Computed values

| Compound | Case | Method | Remark | Result |
|---|---|---|---|---|
| α-cristobalite SiO2(101) with 4.9 single silanols per nm² | reaction O-InMe2* + O3 → O-InMe(OOOMe)* (oxidant's insertion; following O-H* + InMe3 → O-InMe2* + CH4; the grafted In is bonded to one O and one OH of the surface), 1.63 nm² cell | RPBE//r2SCAN+rVV10 | not checked against measurements; one determinant describes ozone poorly; the surface has already gained unpaired spins | activation energy from the adsorbed state 0.10 eV |
| H/Si(111) at a coverage of one H on every top-layer Si atom | etch step (*Si)SiF3 + HF(g) + H2O(g) → *SiH + H2O(g) + SiF4(g) (HF breaking the last Si-Si back bond, with H2O as the proton's relay), periodic slab with a lateral area of 1.15 nm² | HSE06-D3(BJ)//r2SCAN+rVV10 with a ωB97M-V cluster correction | r2SCAN+rVV10 missed its lab check on barriers; a lower path may exist | activation energy from the adsorbed state 1.64 eV; saddle-point energy relative to the separated-reactant asymptote 0.94 eV; activation energy of the reverse reaction starting from the adsorbed products 2.45 eV |